Computed values

Mo on a GaP (100) substrate by r2SCAN meta-GGA -> interfacial energy 1.27 J m-2
Gd3Si5 on a BeTe (110) substrate by r2SCAN meta-GGA -> interfacial energy -0.0905 J m-2
NbGe2 on a Si (110) substrate by r2SCAN meta-GGA -> interfacial energy 0.953 J m-2
Ga on a CdSe (0001) substrate by r2SCAN meta-GGA -> interfacial energy 0.379 J m-2
Sb on a ZnTe (110) substrate by r2SCAN meta-GGA -> interfacial energy 0.533 J m-2
Ti5Si3 on a CdZnTe2 (110) substrate by r2SCAN meta-GGA -> interfacial energy 1.01 J m-2
Ta5Si3 on a Ge (111) substrate by r2SCAN meta-GGA -> interfacial energy 1.50 J m-2
Bi on Ga2AsSb(001) by r2SCAN meta-GGA -> interfacial energy 0.545 J m-2
Mo on an AlGaAs2 (001) substrate by r2SCAN meta-GGA -> interfacial energy 1.48 J m-2
Ru on a CdTe (001) substrate by r2SCAN meta-GGA -> interfacial energy 1.83 J m-2
Ni on an InAlP2 (001) substrate by r2SCAN meta-GGA -> interfacial energy -0.0610 J m-2
Rh2Ge on a GaAs (100) substrate by r2SCAN meta-GGA -> interfacial energy 0.851 J m-2
ScSi on a CdS (10-10) substrate by r2SCAN meta-GGA -> interfacial energy -2.01 J m-2
PtGe on an InAlAs2 (110) substrate by r2SCAN meta-GGA -> interfacial energy 0.793 J m-2
HfB2 on a BAs (001) substrate by r2SCAN meta-GGA -> interfacial energy 2.62 J m-2
Pd2Si on a BP (001) substrate by r2SCAN meta-GGA -> interfacial energy 1.06 J m-2
V on an InGaP2 (110) substrate by r2SCAN meta-GGA -> interfacial energy -0.287 J m-2
NbSi2 on an AlP (110) substrate by r2SCAN meta-GGA -> interfacial energy 1.66 J m-2
W on CdZnTe2(001) by r2SCAN meta-GGA -> interfacial energy 2.09 J m-2
TaGe2 on Ge(001) by r2SCAN meta-GGA -> interfacial energy 1.09 J m-2
TiSi on an InAs (100) substrate by r2SCAN meta-GGA -> interfacial energy 0.772 J m-2
LaSi on a Ga2AsP (110) substrate by r2SCAN meta-GGA -> interfacial energy -0.462 J m-2
Zn on a ZnSe (110) substrate by r2SCAN meta-GGA -> interfacial energy 0.816 J m-2
Mg on GaAs(001) by r2SCAN meta-GGA -> interfacial energy -0.124 J m-2
Ca on an InAlAs2 (001) substrate by r2SCAN meta-GGA -> interfacial energy -2.67 J m-2
La5Si3 on a Si (100) substrate by r2SCAN meta-GGA -> interfacial energy 0.137 J m-2
ZrGe2 on a CdZnTe2 (001) substrate by r2SCAN meta-GGA -> interfacial energy 0.373 J m-2
Sn on a ZnSe (110) substrate by r2SCAN meta-GGA -> interfacial energy 0.551 J m-2
ErSi on a BeTe (001) substrate by r2SCAN meta-GGA -> interfacial energy -0.0346 J m-2
Ti2AlN on an InGaAs2 (001) substrate by r2SCAN meta-GGA -> interfacial energy -0.366 J m-2
Bi on ZnS(001) by r2SCAN meta-GGA -> interfacial energy 0.784 J m-2
Er3Si5 on a Si (111) substrate, with Au segregation by r2SCAN meta-GGA -> interfacial energy 0.271 J m-2